hydroxylated monoclinic HfO₂(1̄11) surface (2.3 terminal OH/nm², 2.3 bridging OH/nm²), surface O atom (bonded to 3 Hf, and to Zn of the adsorbate; 1.6 Å below the adsorbate-free surface's top heavy atom) beside intact adsorbed ZnEt2, surface concentration Γ = 0.76 nm⁻²
functional: r2SCAN+rVV10
length of the shortest oxygen–hafnium bond: 2.12 Å
largest bonded O–Hf distance: 2.20 Å
r(O_surf–Zn_ads): 2.05 Å

gas-phase reaction Al(C2H5)2(CH3O) → AlH(C2H5)2 + HCHO
functional: r2SCAN-D4//PBE0-D3(BJ)
remark: not checked against measurements
molar reaction enthalpy at 298 K: 233.3 kJ/mol

reaction ring-C6* → chain-C6* on Co/Si-terminated CoSi(100), chain-C6: a chain of bare carbon atoms, ring-C6: a ring of bare carbon atoms
functional: harmonic transition-state theory on rev-vdW-DF2
remark: this method missed its lab check on barriers; the surface itself rearranges; the barrier may be too low, as DFT didn't follow the whole path
log10 of the rate constant of the forward reaction in s⁻¹ at 200 °C: 7.7
log10 of the rate constant of the forward reaction in s⁻¹ at 300 °C: 8.7
log10 of the rate constant of the forward reaction in s⁻¹ at 400 °C: 9.4
log10(k_rev/s⁻¹) at 300 °C: -2.4

antipolar orthorhombic (Pbca) ZrO2, clamped to the polar phase's (111) plane at +3% biaxial strain, in its own lowest orientation
functional: HSE06 on r2SCAN+rVV10 geometries
remark: not checked against measurements
calculated band gap: 5.23 eV

a stack of orthorhombic Hf0.5Zr0.5O2 between TiN(111) electrodes with 5.6 more O per nm², interface 1
functional: r2SCAN
remark: one small model of the interface; the same calculation in HSE06 failed its lab check
Φ_Bn = E_C(oxide) − E_F(metal): 0.15 eV

(2×1)-reconstructed Ge(100) surface with each dimer atom capped by one H
functional: r2SCAN on r2SCAN+rVV10 geometries
ε_∞,⊥ (thin-slab center, field along the surface normal): 13.7

gas-phase reaction MgCl(OiPr) → MgCl + OiPr
functional: a collision-limit estimate on ωB97M(2)//PBE0-D3(BJ)
remark: not checked against measurements
upper-bound log10 k(p→∞) at 200 °C, with k in s⁻¹: -24.8
upper-bound log10 k(p→∞) at 300 °C, with k in s⁻¹: -17.3
upper-bound log10 k(p→∞) at 400 °C, with k in s⁻¹: -12.0

AlMe2Cl adsorbed on amorphous Al2O3 with 7.2 OH per nm², non-dissociative adsorption, θ = 0.90 nm⁻²
functional: RPA+rSE@PBEsol//r2SCAN+rVV10
remark: not checked against measurements; one small patch, and a learned potential made the glass; counts from the monomer, though the vapour can be largely dimers; the surface is metastable, as it has a lower form; a bond of the surface opens
energy of adsorption, negative when adsorption is favorable: -2.13 eV

gas-phase reaction InMe(NMe2)2 → In(NMe2)2 + Me
functional: a collision-limit estimate on ωB97M-V//PBE0-D3(BJ)
remark: not checked against measurements
upper-bound log10 k(p→∞) at 200 °C, with k in s⁻¹: -12.1
upper-bound log10 k(p→∞) at 300 °C, with k in s⁻¹: -6.9
upper-bound log10 k(p→∞) at 400 °C, with k in s⁻¹: -3.2

clean Sc₂O₃(111), bixbyite (D5_3) structure, reaction Sc(acac)* + Hacac(g) → Sc(acac)2* + H* (on O) at a top Sc atom (originally bonded to 5 O), 1.67 nm^2 surface supercell
functional: HSE06-D3(BJ)//r2SCAN+rVV10
remark: not checked against measurements; a state may be metastable
reaction energy of ligand uptake: -1.80 eV

parallel vdW bilayer with the lower WSe₂ layer on AbA sites and the upper MoSe₂ layer on BcB sites, planes listed from the bottom, A/B/C for anions, layers strained to share one in-plane unit cell, doped via symmetric top and back gates, Fermi-Dirac smearing of 300 K, atomic coordinates frozen
functional: rev-vdW-DF2
remark: not checked against measurements
fraction of carriers in layer 1 from the bottom at an electron density of 0.3×10¹³ cm⁻²: 0.32
fraction of carriers in layer 2 from the bottom at an electron density of 0.3×10¹³ cm⁻²: 0.68
fraction of carriers in layer 1 from the bottom at an electron density of 1×10¹³ cm⁻²: 0.33
fraction of carriers in layer 2 from the bottom at an electron density of 1×10¹³ cm⁻²: 0.67
fraction of carriers in layer 1 from the bottom at an electron density of 3×10¹³ cm⁻²: 0.36
fraction of carriers in layer 2 from the bottom at an electron density of 3×10¹³ cm⁻²: 0.64

an isolated pair of neutral Al and Sn atoms, lowest electronic state found, spin-unrestricted
functional: scalar-relativistic Hartree-Fock
remark: unlike r2SCAN's
number of unpaired electrons (n_α − n_β) at r = 0.3 Å: 1
number of unpaired electrons (n_α − n_β) at r = 2 Å: 3

SrHfO₃ (perovskite, 8 f.u.) with 1 Al-for-Hf and 1 Nb-for-Hf substitutions, lowest arrangement found, stress-free, space group P-1, pseudocubic axes a ≤ b ≤ c, single domain at 0 K and fixed strain
functional: PBEsol
remark: the same calculation in r2SCAN+rVV10 missed its lab check
min. principal dielectric constant (static): 31.0
second-largest principal static dielectric constant: 32.2
max. principal static k-value: 61.6

the gas-phase ion-pair formation e⁻ + SiF2I2 → SiFI2⁺ + F⁻ + e⁻
functional: ωB97M-V//ωB97X-D3(BJ)
remark: not checked against measurements
thermochemical threshold E_th(0 K): 10.66 eV

low-density a-InGaZnO₄ model with ρ = 5.53 g·cm⁻³, O atom (bonded to 2 In and 1 Ga; 3.21 Å from the defect) at an O vacancy (charge 0; the missing O was bonded to 3 In and 1 Ga; nearest metals In at 1.7 Å, Ga at 1.8 Å, In at 2.4 Å, In at 2.6 Å and Zn at 3.3 Å)
functional: LAK on r2SCAN geometries
remark: such values missed their lab check; a learned potential made the glass; the sign means little, as η is near 1
nuclear quadrupole coupling constant C_Q of ¹⁷O: -3.80 MHz

gas-phase dissociation GeMe3(CF3) → GeMe2(CF3) + CH3
functional: PBE0-D3(BJ)//ωB97X-D3(BJ)
remark: not checked against measurements
ΔE_diss(0 K): 3.39 eV

α-AlF3(01-12) at its fivefold site, reaction Al* + 3 F* + NH3(g) → Al vacancy + AlF3(NH3)(g) at a top Al atom (originally bonded to 5 F), 1.92 nm² cell
functional: r2SCAN+rVV10
remark: not checked against measurements
energy change of the overall reaction per etched atom: 3.82 eV

reaction Ru(chd)(CO)3* → Ru(CO)3* + chd* on Ru(0001) precovered with 10.1 H per nm², 1.59 nm² cell, chd: 1,3-cyclohexadiene
functional: rev-vdW-DF2
remark: this method missed its lab check on clean surfaces' barriers; the barrier may be too high, as the path starts above the reactants' lowest state; the search may have missed a lower arrangement of the layer; only an estimate, as no saddle converged; the clean surface's value is doubtful
transition-state energy relative to that on the clean surface, both referenced to the gas phase: 0.56 eV

aqueous conversion of [CrO2Cl2(H2O)2] (distorted octahedral, singlet) to [CrO2Cl2] (tetrahedral, singlet), equation balanced using liquid H2O
functional: PBE0-D3(BJ)/SMD//B3LYP-D4 with no outer waters
remark: not checked against measurements
ΔG⦵ at 25 °C: -30.9 kJ/mol

TiSi₂ (titanium disilicide) (Cmcm), off-center Ni_Ti
functional: PBEsol + defect scattering theory
remark: not checked against measurements
isotropic average of the dilute-limit defect resistivity per at.%: 95.7 μΩ cm per at.%

a parallel bilayer of GaS on H-MoTe2 in AbA CaaC stacking, sites lettered from the bottom, anions in capitals, strained to a common lattice
functional: LDA
remark: not checked against measurements
energy of the valence band top measured from the vacuum level above: -5.135 eV
conduction-band minimum (CBM) measured from the upper-surface vacuum level: -4.006 eV

the coincidence interface of Si-terminated CoSi2(111) with bcc Ta(110), matched at 5:8 surface cells, rotated by 24.7°, Ta strained by 0.5% and -1.5%
functional: r2SCAN+rVV10
remark: not checked against measurements; an idealized interface
cleavage work within the CoSi₂ film or substrate, leaving its interfacial layer attached: 3.54 J m⁻²

amorphous In-Ga-O with In:Ga = 1:1, In atom (bonded to 5 O at 2.06 to 2.17 Å), pristine, quenched model 1
functional: LAK on r2SCAN geometries
remark: such values missed their lab check, which had only other elements; a learned potential made the glass; the sign means little, as η is near 1
¹¹⁵In quadrupolar coupling constant C_Q: -211 MHz

free pair of neutral sulfur and hafnium atoms, lowest state found, classical two-body scattering using the repulsive portion of V(R), COM collision energy
functional: scalar-relativistic MP2
remark: not checked against measurements; less sure, as one determinant describes the pair poorly
cross section for momentum transfer at an energy of 100 eV: 4.01 Å²
cross section for momentum transfer at an energy of 300 eV: 2.48 Å²
cross section for momentum transfer at an energy of 1000 eV: 1.30 Å²